Y<sub>2</sub>RhAg (P4/mmm, No. 123); r2SCAN meta-GGA; volumetric mass density: 7.37 g/cc; E<sub>hull</sub> (compound itself excluded from the hull): 2 meV/atom; cohesive energy (E<sub>coh</sub>): 4.74 eV per atom; density of states at the Fermi energy: 0.60 per eV per atom
CuInAl<sub>4</sub>S<sub>8</sub> (R3m, No. 160); r2SCAN+rVV10; volumetric mass density: 3.51 g/cc; E<sub>hull</sub> (compound itself excluded from the hull): 28 meV/atom; cohesive energy (E<sub>coh</sub>): 4.39 eV per atom
Na(NH<sub>3</sub>)I (Cc, No. 9); rev-vdW-DF2; volumetric mass density: 2.26 g/cc; E<sub>hull</sub> (compound itself excluded from the hull): 21 meV/atom
TlBi (Pm-3m, No. 221); r2SCAN+rVV10; volumetric mass density: 11.44 g/cc; cohesive energy (E<sub>coh</sub>): 2.35 eV per atom; density of states at the Fermi energy: 0.558 per eV per atom